Simulation summary

Within DFT-PBEsol, triclinic ScPS2Se2 (P1, #1) is found to have a formation energy per atom of -0.8 eV atom⁻¹.

Within r2SCAN+SOC, tetragonal Mo4NbN4 (I4/m, #87) is found to have a formation energy per atom of -0.5 eV atom⁻¹.

Within DFT (LDA), monoclinic W3PtS6Se2 (C2/m, #12) (remark: doubtful: it includes the strain energy of another functional's geometry) is found to have a formation energy per atom of -0.6 eV atom⁻¹.

Ta3Ir2 (P4/mmm) was studied in DFT-PBEsol, where its formation energy per atom equals -0.4 eV atom⁻¹.

monoclinic OsS2Br12 (C2/m, #12) was studied in rVV10, where its formation energy per atom equals -0.4 eV atom⁻¹.

Within SevenNet-0 (machine-learned potential), Cs2In3I2Br3 (C2/m) (remark: doubtful: it relaxed to a cell whose proportions differ from the given one's by over 8%) is found to have a formation energy per atom of -1.1 eV atom⁻¹.

Within MACE-MPA-0 (machine-learned potential), Hf3S2Te4 (P3m1) (remark: doubtful: it includes the strain energy of another functional's geometry) is found to have a formation energy per atom of -1.1 eV atom⁻¹.

Within hybrid DFT (HSE06), MnRu2Sb (Fm-3m) is found to have a formation energy per atom of -0.4 eV atom⁻¹.

tetragonal La3PdNi2 (P4/mmm, #123) was studied in DFT (r2SCAN), where its formation energy per atom equals -0.4 eV atom⁻¹.

Within DFT (r2SCAN), orthorhombic Ti6CrCo5 (Cmmm, #65) is found to have a formation energy per atom of -0.3 eV atom⁻¹.

cubic Sr2TiSnO6 (Fm-3m, #225) was studied in DFT (r2SCAN), where its formation energy per atom equals -3.0 eV atom⁻¹.

Within rVV10, cubic C6N4 (P-43m, #215) is found to have a formation energy per atom of 0.3 eV atom⁻¹.

SbNi2GaO6 (R3) was studied in DFT-PBEsol, where its formation energy per atom equals -1.2 eV atom⁻¹.

CsY2Br7 (Cmmm) was studied in SevenNet-l3i5 (machine-learned potential), where its formation energy per atom equals -1.9 eV atom⁻¹.

ScRh4Al3 (R-3m) was studied in MACE-MPA-0 (machine-learned potential), where its formation energy per atom equals -1.1 eV atom⁻¹.

Within DFT (LDA), Au2AgSb (P4/mmm) is found to have a formation energy per atom of 0.0 eV atom⁻¹.

Within DFT (LDA), orthorhombic CoC4N2H4Br2 (Cmmm, #65) (remark: doubtful) is found to have a formation energy per atom of -0.3 eV atom⁻¹.

Within AM05, tetragonal La2CoPtGa4Al8 (I4/mmm, #139) (remark: doubtful: it includes the strain energy of another functional's geometry) is found to have a formation energy per atom of -0.6 eV atom⁻¹.

Rb2SCl4 (I4/mmm) was studied in MACE-MPA-0+D3(BJ) (machine-learned potential), where its formation energy per atom equals -1.4 eV atom⁻¹.

Within RPA@r2SCAN, tetragonal CrCo (P4/mmm, #123) is found to have a formation energy per atom of 0.1 eV atom⁻¹.

Within PET-MAD-S 1.6 (machine-learned potential), rhombohedral Cs3RhCl6 (R-3, #148) is found to have a formation energy per atom of -1.7 eV atom⁻¹.

cubic BaSrScHfO6 (F-43m, #216) was studied in r2SCAN+rVV10, where its formation energy per atom equals -3.4 eV atom⁻¹.

trigonal PbMnCdF6 (P312, #149) was studied in WC, where its formation energy per atom equals -2.2 eV atom⁻¹.

tetragonal Fe3B (I-42m, #121) was studied in BLYP (remark: doubtful: it includes the strain energy of another functional's geometry), where its formation energy per atom equals -0.1 eV atom⁻¹.